Calculated properties

Compound	Symmetry	System	Method	Elastic-constant Debye temperature T$_D$ [K]	observed
Mg$_4$Ag$_4$SbAs$_3$	P-43m, No. 215	-	PET-OMAD-S (machine-learned potential)	137.5	-
gallium aluminum nitride (GaAlN$_2$)	R3m, No. 160	-	DFT (PBEsol)	722.7	-
B2NAs	P-4m2	-1% biaxial strain in the (001) plane	DFT (PBEsol)	939.1	-
TaZrGe2	No. 166	-	DFT (PBE)	316.7	-
alpha-Zr	P63/mmc	-	DFT (PBEsol)	254.9	Debye temperature 290 K (calorimetric, limit T to 0 K)
In-Sn compound InSn$_3$	I4/mmm, No. 139	-	PET-OMat-S (machine-learned potential)	95.24	-
Ti-Ta-Ir compound TiTaIr$_2$	P4/mmm, No. 123	-	DFT (PBEsol)	342.8	-
VWCP	R3m, No. 160	-	DFT (PBEsol)	494.4	-
beta1-NiZn	-	-	DFT (PBE)	394.4	-
potassium azide	R-3m, No. 166	-	DFT (PBEsol)	207.6	-
α-molybdenum diboride	P6/mmm, No. 191	under 15 GPa	DFT (PBEsol)	810.8	MoB2 (phase not stated) at ambient pressure: Debye temperature 534 K (calorimetric, low-temperature heat capacity)
Li2ZrN2	P-3m1	-	DFT (PBEsol)	790.3	-
AgAl	P63/mmc	-	r2SCAN meta-GGA	291.2	-
Ta-Ru-Cu compound Ta$_2$RuCu	P4mm, No. 99	-	DFT (PBEsol)	340.4	-
Ti-W-Ir-Al compound TiWIrAl	F-43m, No. 216	-	DFT (PBEsol)	351.1	-
Nb-Co-Al compound NbCo$_2$Al	P4/mmm, No. 123	-	DFT (PBEsol)	509.8	-